Simulation summary

L12 NbRu3 (Pm-3m)
functional: RPBE + Boltzmann transport
remark: the same calculation in r2SCAN missed its lab check; the mean free path is too short for Boltzmann transport to be reliable
intrinsic (phonon-limited) resistivity ρ at 295 K: 13.9 uOhm cm
intrinsic (phonon-limited) resistivity ρ at 373 K: 17.9 uOhm cm
intrinsic (phonon-limited) resistivity ρ at 673 K: 33.6 uOhm cm

HfCo₂Si₂ (I4/mmm)
functional: r2SCAN + Boltzmann transport with electron-phonon scattering
remark: this method missed its lab check
phonon-limited electrical resistivity along a at 295 K: 17.9 uOhm cm
c-axis phonon-limited resistivity at 295 K: 7.39 uOhm cm
295 K lattice-scattering resistivity ρ_ph (harmonic mean over the three principal axes): 12.2 uOhm cm
electron mean free path λ at 295 K, from the ρλ product and the phonon-limited resistivity: 10.1 nm

L11 PtCu (R-3m)
functional: RPBE + Boltzmann transport
remark: the same calculation in r2SCAN missed its lab check
phonon-limited electrical resistivity along a at 295 K: 3.23 uOhm cm
c-axis phonon-limited resistivity at 295 K: 4.97 uOhm cm
direction-averaged phonon-limited resistivity at 295 K: 3.65 uOhm cm

D022 TaNi3 (I4/mmm)
functional: r2SCAN with spin–orbit coupling + Boltzmann transport
remark: the same calculation in r2SCAN missed its lab check
phonon-limited electrical resistivity along a at 295 K: 8.81 uOhm cm
c-axis phonon-limited resistivity at 295 K: 11.9 uOhm cm
direction-averaged phonon-limited resistivity at 295 K: 9.65 uOhm cm

VRh₃ (Pm-3m)
functional: RPBE + Boltzmann transport with electron-phonon scattering
remark: the same calculation in r2SCAN missed its lab check
intrinsic (phonon-limited) resistivity ρ at 295 K: 12.0 uOhm cm
electron mean free path λ at 295 K, from the ρλ product and the phonon-limited resistivity: 7.77 nm

Ni2ZnGe (Fm-3m)
functional: r2SCAN + Boltzmann transport with electron-phonon scattering
remark: this method missed its lab check
intrinsic (phonon-limited) resistivity ρ at 295 K: 14.2 uOhm cm
electron mean free path λ at 295 K, from the ρλ product and the phonon-limited resistivity: 5.05 nm

L12 NbRh₃
functional: r2SCAN + Boltzmann transport with electron-phonon scattering
remark: this method missed its lab check
intrinsic (phonon-limited) resistivity ρ at 295 K: 8.46 uOhm cm
electron mean free path λ at 295 K, from the ρλ product and the phonon-limited resistivity: 11.2 nm

fcc cesium
functional: PBEsol + Boltzmann transport with electron-phonon scattering
intrinsic (phonon-limited) resistivity ρ at 295 K: 23.6 uOhm cm
electron mean free path λ at 295 K, from the ρλ product and the phonon-limited resistivity: 12.5 nm